polar Pca2₁ phase of ZrO2 with 6.25 cat.% Ga and compensating vacancies on 1.56% of O sites, (001) film with ε_xx = ε_yy = 0% in the film plane, one Zr30Ga2O63 SQS supercell, homogeneous reversal, former spacer layers carrying the polarization afterwards and former polar layers acting as spacers; PBEsol (remark: the same calculation in r2SCAN+rVV10 missed its lab check; real films switch at far lower fields); intrinsic E_c from the steepest slope of the path (forward): 4.6 MV/cm; intrinsic E_c from the steepest slope of the path (backward): 2.9 MV/cm
wurtzite Al0.75Sc0.25N with O on 6.25% of the anion sites and compensating vacancies on 2.08% of the cation sites, (0001) film at 0% biaxial strain, one quasi-random Al35Sc12N45O3 cell, uniform polarization reversal through the layered hexagonal structure; r2SCAN (remark: the same calculation in r2SCAN+rVV10 missed its lab check; real films switch at far lower fields); intrinsic E_c from the steepest slope of the path (forward): 28.7 MV/cm; intrinsic E_c from the steepest slope of the path (backward): 27.2 MV/cm
C-substituted o-ZrO2 (Pca2₁, polar) with C on 1.56% of anion sites and compensating vacancies on 1.56% of O sites, polar–spacer layer exchange pathway, uniform ferroelectric switching in a Zr32CO62 supercell at zero stress; LDA (remark: the same calculation in r2SCAN+rVV10 missed its lab check; real films switch at far lower fields); intrinsic E_c from the steepest slope of the path (forward): 9.3 MV/cm; intrinsic E_c from the steepest slope of the path (backward): 6.3 MV/cm
(Be, Si)-codoped w-GaN with Be on 16.7% and Si on 16.7% of cation sites, stress-free, single Ga32Be8Si8N48 special quasirandom structure, collective polarization reversal through the hexagonal-BN-like intermediate; PBEsol (remark: the same calculation in r2SCAN+rVV10 missed its lab check; real films switch at far lower fields); intrinsic E_c from the steepest slope of the path (forward): 38.5 MV/cm; intrinsic E_c from the steepest slope of the path (backward): 39.5 MV/cm